Relaxed structures from a DFT study of an As vacancy near the interface of HfO2 on Ga-terminated GaAs(001)

They can include metastable forms and reference structures, such as a clean host or a free molecule. Learned potentials proposed many of the starting structures, and made any amorphous part.

A periodic cell (As79Ga96H4Hf76O174, charge +1), relaxed in HSE06:
429
Lattice="11.3358 11.3358 0 -11.3358 11.3358 0 0.2078 -0.655 27.7449" pbc="T T T"
Ga -5.812 8.308 0.229
Ga 5.505 8.291 0.245
Ga 3.361 10.812 0.238
Ga -7.959 10.861 0.204
Ga -3.026 11.693 0.235
Ga 8.297 11.676 0.233
Ga -0.27 3.041 0.368
Ga -5.413 14.017 0.44
Ga 5.907 13.998 0.436
Ga -0.274 14.385 0.368
Ga 2.518 5.522 0.456
Ga 2.518 16.875 0.454
Ga 0.419 8.138 0.587
Ga 0.399 19.484 0.573
Ga -2.626 5.565 0.787
Ga -2.663 16.9 0.778
As -4.129 9.76 1.532
As 7.185 9.757 1.538
As -6.973 12.607 1.666
As 4.337 12.6 1.663
As -1.379 12.693 1.745
As 9.932 12.7 1.748
As 4.215 18.222 1.748
As 4.209 6.851 1.772
As 1.703 9.74 1.842
As -9.656 9.813 1.757
As 1.349 4.049 1.905
As 1.345 15.403 1.897
As 7.152 15.479 1.94
As -1.177 7.012 2.042
As -4.189 15.471 1.969
As -1.212 18.364 2.01
Ga 5.782 11.143 3.069
Ga -11.226 11.22 3.057
Ga -5.51 11.163 3.07
Ga 0.144 11.225 3.08
Ga -8.379 14.012 3.148
Ga 2.916 13.991 3.149
Ga -5.643 5.599 3.222
Ga -2.728 8.516 3.168
Ga 8.58 8.509 3.168
Ga 2.918 19.675 3.247
Ga 5.679 5.583 3.265
Ga -2.718 14.044 3.283
Ga 8.564 14.027 3.278
Ga 0.165 5.551 3.426
Ga 2.916 8.215 3.359
Ga 0.107 16.885 3.395
As -4.172 7.04 4.569
As -6.964 9.81 4.562
As 4.359 9.774 4.588
As -1.259 9.851 4.589
As -9.796 12.586 4.561
As -4.132 12.565 4.587
As 1.502 12.613 4.584
As 7.133 12.578 4.601
As 4.3 15.463 4.591
As -4.165 18.357 4.583
As -1.296 21.206 4.581
As -1.378 4.164 4.704
As -7.041 15.435 4.659
As -1.348 15.465 4.717
As 1.544 18.315 4.725
As 1.612 6.771 4.933
Ga -0.129 2.455 5.818
Ga -5.579 8.422 6.021
Ga 0.136 8.394 6.023
Ga 5.742 8.373 6.026
Ga -8.377 11.194 6.029
Ga -2.687 11.232 6.036
Ga 2.922 11.191 6
Ga 8.573 11.209 6.017
Ga -5.53 14.018 5.971
Ga 0.115 14.035 6.043
Ga 5.73 14.043 5.992
Ga 0.082 19.764 6.041
Ga -2.849 5.584 6.057
Ga -2.787 16.92 6.052
Ga 2.951 16.878 6.086
Ga 2.903 5.152 6.468
As -1.41 7.055 7.394
As 7.16 9.801 7.438
As -4.184 9.865 7.416
As 4.333 12.632 7.407
As -7.009 12.703 7.389
As 1.516 15.458 7.449
As -1.343 18.342 7.43
As -1.357 1.289 7.511
As -4.232 4.152 7.466
As 4.356 6.928 7.48
As -6.977 7.004 7.465
As -9.831 9.831 7.471
As 1.505 9.817 7.477
As -1.306 12.654 7.477
As -4.184 15.486 7.467
Ga 2.918 3.111 8.465
Ga 8.6 8.43 8.848
Ga 5.76 11.249 8.839
Ga -5.598 11.301 8.838
Ga 2.964 14.066 8.836
Ga 0.082 16.899 8.813
Ga 0.138 -0.062 8.926
Ga -2.785 2.758 8.875
Ga -5.603 5.603 8.92
Ga 5.808 5.624 8.94
Ga -8.414 8.406 8.892
Ga 2.963 8.404 8.858
Ga -2.823 8.463 8.865
Ga 0.089 11.242 8.911
Ga -2.722 14.088 8.882
Ga -0.181 5.827 9.044
As 1.629 1.546 10.057
As 4.325 4.172 10.23
As 1.495 18.263 10.247
As -1.352 4.166 10.314
As 1.544 6.932 10.256
As -4.183 7.05 10.315
As 7.223 7.059 10.325
As -1.407 9.837 10.28
As 4.375 9.841 10.282
As -6.977 9.875 10.26
As 9.961 9.86 10.271
As 7.163 12.645 10.289
As -4.16 12.658 10.278
As 1.573 12.674 10.261
As -1.304 15.53 10.29
As 4.323 15.489 10.295
Ga 0.251 2.803 11.615
Ga -0.005 8.339 11.586
Ga -8.373 11.397 11.586
Ga 0.211 14.144 11.641
Ga 0.026 19.689 11.575
Ga 2.923 5.495 11.742
Ga -2.768 5.651 11.734
Ga -5.589 8.498 11.75
Ga 5.788 8.471 11.747
Ga 2.973 11.275 11.697
Ga -5.576 14.096 11.657
Ga 5.763 14.087 11.693
Ga 2.883 16.868 11.737
Ga -2.705 16.969 11.717
Ga -2.86 11.194 11.78
Ga 8.496 11.188 11.774
As -9.807 9.79 12.797
As -1.226 1.372 12.876
As 1.509 9.705 12.86
As -1.244 12.695 12.896
As -7.011 7.02 13.038
As 4.343 7.006 13.036
As -4.173 4.229 13.124
As -6.961 12.746 13.142
As -4.165 15.575 13.095
As -1.377 7.031 13.176
As 4.376 12.721 13.169
As -1.358 18.384 13.168
As 1.518 4.135 13.257
As -4.282 9.826 13.341
As 7.071 9.823 13.339
As 1.517 15.471 13.261
Ga -0.177 10.888 14.069
Ga 11.173 10.899 14.058
Ga -2.717 2.653 14.25
Ga -2.737 13.992 14.248
Ga -8.554 8.349 14.361
Ga 2.796 8.296 14.389
Ga 5.585 5.504 14.484
Ga 0.274 5.86 14.519
Ga 5.569 16.858 14.485
Ga 0.282 17.211 14.508
Ga 3.272 3.011 14.643
Ga 3.266 14.348 14.647
Ga -2.654 8.522 14.711
Ga 8.703 8.52 14.707
Ga -5.334 11.695 14.671
Ga 6.019 11.688 14.675
O 9.822 9.974 14.94
O -3.745 12.623 14.902
O 7.609 12.617 14.899
O -1.526 9.963 14.951
O 1.655 6.986 15.083
O 1.646 18.368 15.062
O 4.293 4.415 15.304
O 4.29 15.755 15.303
H -7.976 9.319 15.421
H 3.377 9.291 15.423
O -10.773 11.227 15.725
O 0.558 11.221 15.73
O -2.287 2.988 16.044
O -2.296 14.331 16.042
O -5.391 6.109 16.193
O 5.948 6.102 16.191
O -8.217 13.373 16.152
O 3.12 13.378 16.161
O -0.248 5.451 16.265
O -0.235 16.795 16.259
O -3.112 7.817 16.383
O 8.225 7.819 16.378
O -0.415 8.134 16.5
O -5.515 12.198 16.466
O 5.829 12.2 16.466
O -0.424 19.476 16.492
O -5.836 9.126 16.847
O 5.503 9.126 16.844
Hf 10.482 10.202 16.947
Hf -0.857 10.199 16.956
Hf -9.677 12.271 17.016
Hf 1.657 12.272 17.018
Hf -3.508 12.807 17.013
Hf 7.832 12.804 17.014
O 0.78 2.788 17.133
O 0.774 14.122 17.128
Hf 1.432 18.375 17.134
Hf 1.436 7.036 17.151
O 3.497 7.279 17.18
O -8.013 11.133 17.168
O 3.322 11.133 17.159
O -2.574 11.163 17.199
O 8.762 11.159 17.196
O 3.493 18.618 17.178
Hf -0.925 3.835 17.288
Hf 4.237 5.265 17.263
Hf -0.925 15.179 17.279
Hf 4.235 16.603 17.263
Hf -4.938 7.584 17.519
Hf 6.4 7.581 17.512
O 2.211 5.157 17.634
O 2.209 16.494 17.625
O 1.715 8.997 17.803
O 1.708 20.335 17.794
Hf -1.597 7.338 17.89
Hf -7.532 9.346 17.893
Hf 3.81 9.351 17.892
Hf -1.599 18.679 17.887
Hf -6.785 12.719 17.956
Hf 4.551 12.72 17.951
O 0.04 0.3 18.181
O 0.041 11.632 18.186
O -2.062 5.32 18.311
O -7.262 14.813 18.258
O 4.076 14.817 18.259
O -2.062 16.659 18.305
O -2.174 2.344 18.566
O -4.789 13.295 18.634
O 6.547 13.292 18.636
O -2.175 13.683 18.567
O -5.985 6.059 18.722
O 5.352 6.058 18.721
O -1.029 9.168 18.741
O -1.03 20.506 18.735
Hf 1.991 3.558 18.847
Hf 1.991 14.897 18.843
O 0.216 6.953 18.863
O -3.411 7.8 18.915
O 7.922 7.801 18.91
O -8.85 12.873 18.95
O 2.486 12.877 18.944
O 0.218 18.293 18.851
O -0.071 3.853 19.195
O 4.901 11.145 19.165
O -6.429 11.153 19.176
O -0.072 15.193 19.188
O -6.302 8.442 19.367
O 5.032 8.443 19.369
Hf 0.884 8.962 19.673
Hf 0.882 20.294 19.666
Hf -0.742 1.137 19.848
Hf -0.742 12.477 19.849
O 2.539 7.318 20.072
O -8.617 10.061 20.053
O 2.716 10.066 20.066
O 2.541 18.651 20.073
Hf -1.714 4.7 20.196
Hf -1.715 16.037 20.191
Hf -3.678 13.455 20.297
Hf 7.658 13.454 20.298
O -2.5 11.791 20.435
O 8.834 11.788 20.432
Hf -6.818 6.742 20.544
Hf 4.518 6.745 20.543
O 2.281 4.583 20.585
O 2.281 15.915 20.586
O 0.224 10.742 20.679
O 0.222 22.075 20.669
O -3.621 4.107 20.843
Hf -6.462 9.973 20.805
Hf 4.868 9.977 20.807
O -3.623 15.444 20.841
Hf -3.412 8.039 20.859
Hf 7.92 8.043 20.855
O 0.796 1.865 21.058
O -1.602 2.745 21.084
O -2.074 6.526 21.114
O 0.795 13.205 21.058
O -1.602 14.085 21.084
O -2.079 17.863 21.11
Hf -9.046 11.749 21.157
Hf 2.281 11.745 21.176
O 5.031 4.747 21.315
O -4.559 9.687 21.293
O 6.773 9.69 21.291
O 5.03 16.079 21.315
O -4.888 6.786 21.358
O 6.446 6.79 21.358
O -0.187 5.081 21.547
Hf 1.448 6.383 21.499
O 0.454 8.173 21.526
O -0.188 16.422 21.543
Hf 1.449 17.72 21.502
O 0.451 19.507 21.52
O -2.087 9.383 21.638
O 9.245 9.386 21.631
O -7.848 13.503 21.725
O 3.475 13.497 21.742
O -4.596 12.49 21.802
O 6.744 12.494 21.805
O -6.945 8.329 21.965
O 4.386 8.333 21.967
O -7.193 11.249 22.145
Hf 3.394 4.054 22.237
O 4.146 11.25 22.153
Hf 3.393 15.388 22.239
Hf -3.261 10.952 22.267
Hf 8.07 10.953 22.268
Hf -4.656 4.954 22.431
O 3.224 6.207 22.441
Hf -0.069 14.466 22.45
Hf -4.656 16.292 22.43
O 3.225 17.541 22.443
Hf -0.07 3.124 22.45
Hf -0.27 9.84 22.637
Hf -0.273 21.178 22.628
O -9.724 10.731 22.765
O 1.615 10.728 22.782
Hf -1.302 6.303 23.101
Hf -1.307 17.643 23.095
O 1.637 3.875 23.233
O -1.441 11.502 23.176
O 9.891 11.501 23.176
O 1.635 15.223 23.236
O -3.359 6.25 23.348
O -3.362 17.59 23.348
Hf -6.625 12.787 23.394
Hf 4.697 12.782 23.414
O -1.428 4.235 23.549
O 0.682 6.421 23.535
O 0.677 17.763 23.535
O -4.977 14.376 23.58
O 6.353 14.377 23.59
O -1.425 15.578 23.55
O -1.229 8.31 23.748
O -1.238 19.649 23.737
Hf -7.182 7.63 23.86
Hf 4.142 7.634 23.861
O 0.327 1.968 24.03
O 0.331 13.307 24.026
O -5.763 5.624 24.061
O 5.576 5.62 24.066
O -3.704 10.266 24.075
O 7.624 10.261 24.074
O 3.905 3.395 24.202
O 3.9 14.729 24.208
O -6.988 9.762 24.433
O 4.339 9.763 24.451
O -8.355 12.431 24.503
O 2.977 12.425 24.534
O -5.309 7.986 24.591
O 6.017 7.983 24.59
O 2.293 8.284 24.556
O 2.303 19.621 24.551
Hf -8.923 10.372 24.707
Hf 2.405 10.367 24.739
O 0.159 10.214 24.795
O 0.16 21.547 24.785
O -5.446 12.047 24.856
O 5.89 12.044 24.863
Hf -0.785 0.695 25.143
Hf 1.919 2.901 25.082
Hf -0.787 12.039 25.14
Hf 1.913 14.247 25.089
O 3.343 6.114 25.233
O 3.35 17.454 25.238
O -2.2 2.146 25.314
O -1.71 6.268 25.296
Hf -3.939 6.522 25.294
Hf 6.161 9.844 25.299
Hf -5.174 9.852 25.291
O -2.199 13.49 25.307
Hf -4.21 13.685 25.332
Hf 7.126 13.683 25.335
O -1.721 17.615 25.298
Hf -3.95 17.856 25.295
Hf 1.397 6.549 25.424
Hf 1.402 17.893 25.42
O -3.572 4.387 25.537
O -3.576 15.724 25.529
Hf -1.483 4.234 25.571
O 0.611 4.555 25.587
Hf -1.431 8.779 25.646
Hf -1.487 15.579 25.573
O 0.608 15.899 25.592
Hf -1.443 20.108 25.635
Hf 4.746 4.684 25.69
Hf 4.751 16.021 25.69
O -3.342 8.339 26.127
O 7.978 8.345 26.124
O 0.515 1.777 26.462
O -1.768 10.664 26.471
O 9.569 10.655 26.476
O 0.513 13.124 26.458
O 0.086 7.895 26.579
O -8.855 10.619 26.624
O 0.084 19.235 26.559
O 3.094 3.858 26.663
O -5.473 6.222 26.708
O 5.847 6.22 26.713
O 2.456 10.569 26.664
O -5.601 14.395 26.654
O 5.732 14.39 26.657
O 3.096 15.206 26.663
O 5.077 9.239 27.199
O -6.245 9.261 27.188
O 7.306 12.245 27.228
O -4.021 12.259 27.228
H -3.08 5.923 27.533
O 1.778 6.282 27.526
H -3.122 17.245 27.512
O 1.775 17.635 27.525
O -1.297 3.719 27.585
O -1.317 15.057 27.585

A periodic cell (As79Ga96H4Hf76O174, net moment 1 μB), relaxed in HSE06:
429
Lattice="11.3358 11.3358 0 -11.3358 11.3358 0 0.2078 -0.655 27.7449" pbc="T T T"
Ga -5.814 8.309 0.233
Ga 3.361 10.811 0.246
Ga -7.962 10.857 0.215
Ga -3.028 11.695 0.237
Ga 8.3 11.688 0.241
Ga 5.505 8.294 0.255
Ga -0.268 3.044 0.381
Ga -5.417 14.018 0.446
Ga 5.913 14.008 0.444
Ga -0.272 14.385 0.372
Ga 2.509 5.517 0.467
Ga 2.516 16.879 0.457
Ga 0.417 8.133 0.594
Ga 0.405 19.495 0.579
Ga -2.627 5.565 0.792
Ga -2.659 16.902 0.782
As -4.129 9.762 1.532
As 7.187 9.761 1.54
As -6.978 12.609 1.667
As 4.339 12.603 1.663
As -1.378 12.691 1.746
As 4.212 18.222 1.748
As 4.207 6.849 1.774
As 1.707 9.732 1.848
As -9.663 9.829 1.767
As 9.931 12.705 1.755
As 1.348 4.048 1.92
As 1.345 15.405 1.899
As -1.176 7.008 2.048
As -4.187 15.475 1.969
As 7.161 15.475 1.951
As -1.212 18.37 2.009
Ga 5.786 11.149 3.077
Ga -5.515 11.162 3.069
Ga 0.145 11.219 3.083
Ga -11.211 11.264 3.099
Ga -5.641 5.599 3.218
Ga -2.729 8.511 3.167
Ga 8.587 8.519 3.176
Ga -8.404 13.973 3.175
Ga 2.92 13.992 3.152
Ga 2.916 19.683 3.243
Ga -2.744 2.703 3.31
Ga 5.679 5.583 3.271
Ga -2.718 14.045 3.284
Ga 2.911 8.202 3.374
Ga 0.106 16.892 3.398
Ga 0.128 5.525 3.456
As -4.177 7.042 4.567
As 7.171 7.027 4.583
As -6.969 9.815 4.561
As -1.256 9.843 4.591
As 4.36 9.772 4.587
As -4.13 12.564 4.585
As 1.503 12.612 4.584
As 7.137 12.579 4.6
As -9.859 12.654 4.619
As -7.041 15.425 4.646
As 4.302 15.464 4.592
As -1.295 21.22 4.584
As -1.349 15.468 4.718
As 1.542 18.323 4.726
As -1.347 4.104 4.751
As 1.612 6.748 4.94
Ga -2.828 5.563 6.012
Ga -5.583 8.426 6.014
Ga 0.14 8.378 6.024
Ga 5.756 8.389 6.036
Ga -8.407 11.225 5.984
Ga -2.687 11.228 6.032
Ga 2.926 11.19 6
Ga 8.603 11.248 6.029
Ga -5.533 14.017 5.969
Ga 0.116 14.036 6.042
Ga 5.742 14.047 5.994
Ga 0.084 19.782 6.043
Ga -2.789 16.926 6.053
Ga 2.952 16.883 6.081
Ga 0.195 2.808 6.187
Ga 2.936 5.13 6.484
As -1.42 7.047 7.383
As 7.175 9.82 7.43
As -4.186 9.866 7.414
As 4.336 12.633 7.405
As -7.017 12.696 7.374
As 1.517 15.462 7.447
As -1.342 18.35 7.429
As -1.324 1.332 7.459
As -4.214 4.153 7.462
As 4.368 6.942 7.476
As -6.978 7.008 7.463
As 1.506 9.813 7.475
As -9.833 9.856 7.466
As -1.306 12.654 7.476
As -4.187 15.489 7.466
Ga 2.923 3.141 8.412
Ga 8.598 8.44 8.845
Ga 5.761 11.244 8.836
Ga -5.605 11.306 8.827
Ga 2.966 14.066 8.832
Ga 0.081 16.905 8.809
Ga 0.104 -0.027 8.902
Ga -2.768 2.72 8.855
Ga -5.596 5.596 8.904
Ga 5.803 5.628 8.944
Ga -8.422 8.421 8.876
Ga 2.962 8.396 8.856
Ga -2.823 8.454 8.854
Ga 0.09 11.239 8.905
Ga -2.725 14.091 8.878
Ga -0.182 5.775 8.996
As 1.632 1.56 10.033
As 4.327 4.165 10.229
As 1.533 6.905 10.23
As 1.496 18.271 10.242
As -1.366 4.155 10.309
As -4.186 7.049 10.31
As 7.227 7.062 10.323
As -1.407 9.83 10.272
As 4.371 9.837 10.281
As -6.98 9.879 10.255
As 9.964 9.866 10.267
As 7.157 12.644 10.288
As -4.162 12.659 10.274
As 1.573 12.673 10.258
As -1.304 15.532 10.288
As 4.324 15.492 10.29
Ga 0.253 2.804 11.599
Ga -0.004 8.321 11.567
Ga -8.382 11.411 11.565
Ga 0.211 14.145 11.636
Ga 0.026 19.697 11.57
Ga 2.923 5.491 11.73
Ga -2.769 5.646 11.723
Ga -5.591 8.5 11.741
Ga 5.787 8.47 11.745
Ga 2.972 11.272 11.694
Ga -5.572 14.104 11.656
Ga 5.761 14.085 11.688
Ga 2.883 16.872 11.729
Ga -2.703 16.974 11.714
Ga -2.859 11.192 11.77
Ga 8.494 11.188 11.764
As 1.504 9.695 12.849
As -9.806 9.798 12.792
As -1.226 1.374 12.869
As -1.242 12.692 12.893
As -7.011 7.022 13.035
As 4.34 7.005 13.032
As -4.175 4.229 13.122
As -6.961 12.748 13.136
As -4.158 15.578 13.098
As -1.378 7.026 13.171
As 4.373 12.72 13.168
As -1.355 18.388 13.167
As 1.518 4.132 13.252
As -4.282 9.826 13.336
As 7.07 9.824 13.338
As 1.518 15.473 13.258
Ga -0.176 10.882 14.062
Ga 11.171 10.903 14.053
Ga -2.716 2.653 14.244
Ga -2.732 13.992 14.245
Ga 2.793 8.295 14.381
Ga -8.556 8.353 14.353
Ga 5.584 5.505 14.48
Ga 0.276 5.855 14.513
Ga 5.568 16.857 14.482
Ga 0.282 17.212 14.505
Ga 3.274 3.012 14.637
Ga 3.266 14.347 14.644
Ga -2.654 8.519 14.703
Ga 8.702 8.521 14.702
Ga -5.333 11.699 14.663
Ga 6.02 11.689 14.671
O 9.823 9.974 14.941
O -3.744 12.626 14.903
O 7.608 12.621 14.9
O -1.526 9.961 14.95
O 1.654 6.985 15.082
O 1.647 18.37 15.062
O 4.296 4.414 15.306
O 4.289 15.755 15.304
H -7.98 9.314 15.424
H 3.369 9.288 15.422
O -10.774 11.229 15.723
O 0.559 11.22 15.726
O -2.286 2.989 16.042
O -2.293 14.329 16.043
O -5.391 6.108 16.191
O 5.949 6.104 16.19
O -8.216 13.376 16.152
O 3.12 13.38 16.162
O -0.249 5.454 16.265
O -0.235 16.796 16.26
O -3.111 7.816 16.381
O 8.227 7.821 16.378
O -0.414 8.136 16.499
O -5.515 12.199 16.463
O 5.829 12.199 16.466
O -0.42 19.478 16.493
O -5.833 9.125 16.845
O 5.503 9.124 16.844
Hf 10.482 10.203 16.945
Hf -0.857 10.198 16.951
Hf -9.677 12.274 17.013
Hf 1.656 12.271 17.015
Hf -3.508 12.807 17.01
Hf 7.832 12.806 17.011
O 0.779 2.79 17.133
Hf 1.435 7.036 17.147
O 0.773 14.122 17.127
Hf 1.434 18.377 17.131
O 3.497 7.279 17.18
O -8.015 11.134 17.165
O 3.321 11.132 17.159
O -2.573 11.163 17.198
O 8.763 11.161 17.196
O 3.495 18.617 17.179
Hf -0.926 3.837 17.287
Hf 4.237 5.266 17.262
Hf -0.925 15.18 17.278
Hf 4.236 16.603 17.261
Hf -4.936 7.582 17.516
Hf 6.403 7.581 17.51
O 2.211 5.157 17.634
O 2.209 16.495 17.625
O 1.715 8.996 17.803
O 1.712 20.335 17.795
Hf -1.597 7.338 17.888
Hf -7.529 9.348 17.89
Hf 3.81 9.349 17.891
Hf 4.55 12.72 17.949
Hf -1.597 18.681 17.886
Hf -6.785 12.719 17.951
O 0.041 0.301 18.18
O 0.041 11.632 18.184
O -2.063 5.32 18.312
O -7.26 14.814 18.258
O 4.077 14.817 18.259
O -2.062 16.66 18.306
O -2.174 2.346 18.566
O -4.789 13.294 18.633
O 6.547 13.294 18.634
O -2.175 13.683 18.567
O -5.984 6.057 18.722
O 5.353 6.058 18.721
O -1.03 9.168 18.738
O -1.029 20.507 18.735
Hf 1.992 3.559 18.848
Hf 1.991 14.897 18.842
O 0.216 6.954 18.861
O -3.411 7.798 18.914
O 7.924 7.8 18.912
O -8.849 12.874 18.948
O 2.485 12.878 18.942
O 0.22 18.294 18.851
O -0.071 3.855 19.194
O -6.43 11.148 19.168
O 4.901 11.146 19.165
O -0.072 15.193 19.188
O -6.304 8.441 19.366
O 5.03 8.443 19.37
Hf 0.883 8.961 19.673
Hf 0.883 20.294 19.667
Hf -0.741 1.137 19.847
Hf -0.741 12.477 19.847
O 2.539 7.317 20.074
O -8.618 10.063 20.056
O 2.715 10.066 20.066
O 2.54 18.651 20.075
Hf -1.713 4.7 20.197
Hf -1.715 16.037 20.192
Hf -3.676 13.454 20.296
Hf 7.66 13.453 20.297
O -2.498 11.79 20.433
O 8.836 11.788 20.431
Hf -6.818 6.741 20.544
Hf 4.518 6.744 20.544
O 2.283 4.583 20.586
O 2.282 15.915 20.585
O 0.223 10.742 20.678
O 0.222 22.076 20.669
O -3.621 4.107 20.844
Hf -6.464 9.973 20.803
Hf 4.868 9.977 20.806
O -3.623 15.443 20.842
Hf -3.413 8.037 20.859
Hf 7.919 8.041 20.856
O 0.796 1.867 21.057
O -1.601 2.745 21.083
O -2.074 6.525 21.115
O 0.795 13.204 21.058
O -1.601 14.085 21.082
O -2.079 17.862 21.112
Hf -9.047 11.749 21.16
Hf 2.281 11.744 21.177
O 5.031 4.746 21.317
O -4.559 9.687 21.287
O 6.773 9.69 21.287
O 5.03 16.078 21.316
O -4.888 6.785 21.358
O 6.446 6.789 21.36
O -0.186 5.081 21.547
Hf 1.447 6.383 21.502
O 0.453 8.173 21.525
O -0.189 16.421 21.543
Hf 1.448 17.72 21.503
O 0.452 19.508 21.52
O -2.088 9.381 21.638
O 9.245 9.385 21.632
O -7.85 13.504 21.727
O 3.473 13.497 21.743
O -4.593 12.49 21.799
O 6.746 12.494 21.802
O -6.945 8.329 21.964
O 4.387 8.333 21.968
O -7.191 11.251 22.143
Hf 3.394 4.054 22.241
O 4.146 11.251 22.153
Hf 3.393 15.388 22.241
Hf -3.262 10.951 22.267
Hf 8.07 10.952 22.269
Hf -4.657 4.95 22.435
O 3.225 6.207 22.442
Hf -4.657 16.289 22.436
O 3.225 17.541 22.442
Hf -0.071 3.124 22.452
Hf -0.07 14.466 22.45
Hf -0.271 9.839 22.638
Hf -0.274 21.18 22.63
O -9.723 10.731 22.765
O 1.615 10.727 22.782
Hf -1.303 6.302 23.104
Hf -1.307 17.642 23.099
O 1.636 3.877 23.233
O -1.442 11.499 23.176
O 9.889 11.499 23.178
O 1.634 15.223 23.234
O -3.361 6.25 23.348
O -3.364 17.59 23.35
Hf -6.628 12.787 23.399
Hf 4.695 12.783 23.418
O -1.428 4.235 23.55
O 0.681 6.422 23.536
O 0.677 17.764 23.535
O -4.979 14.372 23.581
O 6.35 14.373 23.59
O -1.426 15.577 23.55
O -1.229 8.312 23.749
O -1.236 19.65 23.74
Hf -7.185 7.63 23.86
Hf 4.141 7.635 23.863
O 0.327 1.967 24.029
O 0.33 13.306 24.025
O -5.766 5.621 24.061
O 5.575 5.617 24.069
O -3.712 10.268 24.071
O 7.617 10.26 24.071
O 3.904 3.396 24.206
O 3.897 14.729 24.208
O -6.99 9.762 24.43
O 4.338 9.763 24.451
O -8.357 12.431 24.504
O 2.976 12.424 24.535
O -5.311 7.984 24.59
O 6.014 7.982 24.593
O 2.291 8.285 24.557
O 2.3 19.622 24.551
Hf -8.925 10.372 24.712
Hf 2.403 10.367 24.743
O 0.159 10.215 24.796
O 0.161 21.551 24.786
O -5.451 12.046 24.86
O 5.887 12.043 24.864
Hf -0.784 0.698 25.15
Hf 1.916 2.903 25.087
Hf -0.787 12.039 25.143
Hf 1.911 14.25 25.091
O 3.342 6.117 25.233
O 3.347 17.456 25.237
O -2.201 2.148 25.311
O -1.711 6.268 25.294
Hf -3.94 6.521 25.297
Hf -5.179 9.85 25.293
Hf 6.158 9.843 25.303
O -2.2 13.489 25.306
Hf -4.212 13.683 25.338
Hf 7.123 13.681 25.34
O -1.719 17.612 25.296
Hf -3.951 17.855 25.299
Hf 1.395 6.549 25.429
Hf 1.399 17.895 25.423
O -3.574 4.386 25.533
O -3.577 15.721 25.526
Hf -1.486 4.233 25.577
O 0.61 4.556 25.585
Hf -1.43 8.779 25.649
Hf -1.489 15.578 25.576
O 0.607 15.898 25.589
Hf -1.442 20.113 25.638
Hf 4.743 4.687 25.699
Hf 4.749 16.023 25.695
O -3.343 8.339 26.122
O 7.98 8.344 26.121
O 0.512 1.782 26.463
O -1.77 10.665 26.469
O 9.565 10.659 26.474
O 0.513 13.125 26.457
O 0.085 7.895 26.582
O -8.849 10.619 26.626
O 0.084 19.238 26.56
O 3.09 3.861 26.663
O -5.475 6.222 26.707
O 5.847 6.22 26.716
O 2.458 10.567 26.666
O -5.604 14.397 26.656
O 5.729 14.394 26.657
O 3.092 15.209 26.662
O 5.075 9.238 27.199
O -6.247 9.258 27.184
O -4.019 12.267 27.226
O 7.307 12.254 27.225
H -3.075 5.919 27.523
O 1.776 6.279 27.525
H -3.113 17.238 27.502
O 1.77 17.636 27.524
O -1.298 3.72 27.583
O -1.314 15.056 27.584
